formula, space group, system, functional, remark, result
rhombohedral CuScO₂, -, Sc_{Cu} center, r²SCAN with HSE06 band edges, -, (2+/+) double donor level above the valence band 2.12 eV; (2+/+) double donor level below the conduction band 1.47 eV; (+/0) donor level above the valence band 2.43 eV; (+/0) donor level below the conduction band 1.17 eV; (0/-) acceptor level above the valence band 2.89 eV; (0/-) acceptor level below the conduction band 0.71 eV
tetragonal ZnBeSe₂, I4̄2d, Se_{Zn} center, DFT-HSE06, -, (-/2-) double acceptor level above the valence band 2.43 eV; (-/2-) double acceptor level below the conduction band 1.18 eV
orthorhombic MgCuP, Pnma, C_{P} center, r²SCAN with HSE06 band edges, -, (0/-) acceptor level above the valence band 0.01 eV; (0/-) acceptor level below the conduction band 0.48 eV
tetragonal CaWO₄, I4₁/a, V_{O} center, DD-RSH-CAM, further charges may be stable, (2+/+) double donor level above the valence band 3.32 eV; (2+/+) double donor level below the conduction band 4.01 eV; (+/0) donor level above the valence band 4.60 eV; (+/0) donor level below the conduction band 2.74 eV
hexagonal BN, -, Hᵢ–Mg_{B} complex, PBE0, -, (+/0) donor level above the valence band 1.08 eV; (0/2-) transition level above the valence band 5.32 eV
monoclinic Mg₂HfO₄, C2/m, Hf_{Mg} center, DFT-HSE06, further charges may be stable, (2+/+) double donor level above the valence band 4.81 eV; (2+/+) double donor level below the conduction band 0.68 eV; (+/0) donor level above the valence band 4.92 eV; (+/0) donor level below the conduction band 0.56 eV
C14H10N6S4Zn, P21212, "H vacancy, site 4c at 0.22 0.22 0.93", r²SCAN+rVV10 with HSE06 band edges, -, (+/0) donor level above the valence band 0.71 eV; (+/0) donor level below the conduction band 1.93 eV; (0/-) acceptor level above the valence band 1.14 eV; (0/-) acceptor level below the conduction band 1.50 eV
monoclinic MgZn₇O₈, Cm, Al_{Mg} center, DFT-HSE06, -, (+/0) donor level above the valence band 2.77 eV; (+/0) donor level below the conduction band 0.04 eV
tetragonal AgInS2, -, Tm on Ag's site, r²SCAN with HSE06 band edges, further charges may be stable; 4f levels left out, (2+/+) double donor level above the valence band 1.38 eV; (2+/+) double donor level below the conduction band 0.09 eV; (+/0) donor level above the valence band 1.44 eV; (+/0) donor level below the conduction band 0.02 eV
hexagonal Ca₃SbBO₃, P6₃/mmc, O_{Sb} center, r²SCAN with HSE06 band edges, -, (+/0) donor level above the valence band 1.39 eV; (+/0) donor level below the conduction band 1.51 eV; (0/-) acceptor level above the valence band 2.22 eV; (0/-) acceptor level below the conduction band 0.68 eV
orthorhombic BaB₂Se₆, Cmce, Hᵢ center, DD-RSH-CAM, -, (+/-) transition level above the valence band 1.23 eV; (+/-) transition level below the conduction band 1.98 eV
Ta2O3(TeO3)2, P21/c, interstitial H, r²SCAN with HSE06 band edges, further charges may be stable, (+/-) transition level above the valence band 3.59 eV; (+/-) transition level below the conduction band 1.08 eV
orthorhombic Ca₂GeO₄, Pnma, Al_{Ge} center, r²SCAN with HSE06 band edges, further charges may be stable, (0/-) acceptor level above the valence band 2.04 eV; (0/-) acceptor level below the conduction band 3.42 eV
triclinic ZnGa₃ON₃, P1, "Mg_{Ga} center, Wyckoff position 1a (0.15, 0.32, 0.76)", r²SCAN with HSE06 band edges, further charges may be stable, (0/-) acceptor level above the valence band 0.37 eV; (0/-) acceptor level below the conduction band 2.24 eV
Cu2MgSiS4, Pmn21, Al on Mg's site, DD-RSH-CAM, -, (+/0) donor level above the valence band 2.93 eV; (+/0) donor level below the conduction band 0.90 eV; (0/-) acceptor level above the valence band 3.39 eV; (0/-) acceptor level below the conduction band 0.44 eV; (-/3-) transition level above the valence band 3.68 eV; (-/3-) transition level below the conduction band 0.15 eV
BaZn2O3, Immm, interstitial O, DFT-HSE06, -, (0/2-) transition level above the valence band 1.87 eV; (0/2-) transition level below the conduction band 1.28 eV